{"formula": "a free-standing (001) film of 8 cation layers cut from monoclinic (P21/c) HfO2", "case": "bare", "xc": "r2SCAN+rVV10", "remark": "not checked against measurements", "spacing between cation layers 1 and 2 (counted from the surface, mean of both faces) [Å]": 2.627, "spacing between cation layers 2 and 3 (counted from the surface, mean of both faces) [Å]": 2.616, "spacing between cation layers 3 and 4 (counted from the surface, mean of both faces) [Å]": 2.604, "spacing between cation layers 4 and 5 (counted from the surface, mean of both faces) [Å]": 2.600}
{"formula": "a free-standing (101) film of 5 cation layers cut from tetragonal (P42/nmc) ZrO2", "case": "indexed on a 3.6 × 3.6 × 5.2 Å cell, with 1 HF taken up on each face per 45 Å² cell", "xc": "r2SCAN+rVV10", "remark": "not checked against measurements", "spacing between cation layers 1 and 2 (counted from the surface, mean of both faces) [Å]": 2.937, "spacing between cation layers 2 and 3 (counted from the surface, mean of both faces) [Å]": 2.960}